Task: estimate the PBE+D3 result for Ag3CuI4 (space group P-43m).
Answer: reciprocal of the direction-averaged inverse hole effective mass 0.464 m_0, Voigt–Reuss–Hill shear modulus 4.86 GPa, aggregate Young's modulus Y (VRH) 13.89 GPa, single-crystal elastic constant C11 37.17 GPa, single-crystal elastic constant C12 31.16 GPa and single-crystal elastic constant C44 6.70 GPa

Task: estimate the GGA-PBE result for Sc substituting for Ti in TiNiSi2 (space group P4/mmm) (1 in 8).
Answer: energy of substitution 0.2 eV

Task: estimate the Stillinger-Weber (force field) result for Cd3Zn2S3Se2 (space group R3m).
Answer: single-crystal elastic constant C44 35.23 GPa, Poisson's ratio (Voigt–Reuss–Hill average) 0.257, polycrystalline longitudinal sound velocity 4.862 km/s, S-wave velocity of the polycrystalline material 2.780 km/s and elastic-constant Debye temperature TD 318.7 K

Q: What does PBE+D4 give for the (1 0 0) face of Al5P2As3 (space group Imm2) (7.9-Å-thick slab)?
A: The electron affinity χ is 4.3 eV.

Task: estimate the GGA-PBEsol result for the (0 1 0) face of Ge2SeTe (space group Cm) (8.1-Å-thick slab).
Answer: calculated min. direct gap 0.690 eV

Task: estimate the GGA-PBE result for Au at the Ni position (AuNi) (site 2 of 5) in Fe3CoNi8 (space group Pmmm) (with 6.25% gold).
Answer: DOS within ~0.4 eV of EF 0.864 states/eV per atom, DOS spin polarization near EF -61.88 %, total spin magnetic moment of the cell 30.33 Bohr magnetons and maximum local spin moment 2.920 Bohr magnetons

Q: What does HSE06@PBE give for tetragonal hafnia?
A: The calculated min. direct gap is 6.578 eV.
In the lab, HfO2 (phase not stated) shows a smallest direct gap of 5.9 eV.

Q: What does GGA-PBEsol give for a neutral missing S atom (VS) in cooperite (platinum monosulfide) ((001)-oriented, in-plane biaxial strain of -0.75%, supercell size 32 atoms)?
A: The mean outward displacement of first-shell atoms from the defect site is -0.133 angstrom and the max. displacement of host atoms is 0.135 angstrom.

Task: estimate the PBE+D3(BJ) result for the (11-20) face of CdZnSeTe (space group P3m1) (4.4-Å-thick slab) (remark: doubtful: it includes the strain energy of another functional's geometry).
Answer: E_surf 0.4 J m-2

Q: What does GGA-PBEsol give for Sr4Ca4Sn3Ge (space group Pm)?
A: The average distance from Sn to its 9 nearest neighbors is 3.393 angstrom and the average distance from Ge to its 9 nearest neighbors is 3.340 angstrom.

Task: estimate the SCAN result for Ge at the Tl position (GeTl) in TlBi2 (space group P6/mmm) (sublattice concentration 1/12) (remark: doubtful: it includes the strain energy of another functional's geometry).
Answer: energy of substitution 1.2 eV

Task: estimate the rVV10 result for Sc2In2GaN5 (space group R3m).
Answer: calculated widest band gap in the vicinity of the Fermi level 0.996 eV and calculated highest occupied to lowest unoccupied eigenvalue gap 0.996 eV